Computed values

BrCl2F6K3 (C2/m, #12); DFT (LDA) (remark: doubtful: it includes the strain energy of another functional's geometry); energy of mixing from KClF2 and KBrF2 in the C2/m structure: 1.722 meV/atom